Computed values

r2SCAN predicts that Au migration by the vacancy mechanism in Zr [P63/mmc] (on Zr's site, paired with a vacancy of Zr) has a μ(Au) at the transition state of 0 Bohr magnetons, a saddle-point relaxation volume of -15.2 Å³ and a minimum Au-Zr distance at the transition state of 2.75 Å. r2SCAN+rVV10 gives antipolar orthorhombic (Pbca) Hf0.5Zr0.5O2 with La on 12.5% of the cation sites and W on 6.25% of the cation sites (stress-free, one quasi-random Hf13Zr13La4W2O64 cell) (remark: not checked against measurements) an energy difference from the polar Pca2_1 phase, E − E(Pca2_1) of 1.8 meV per formula unit.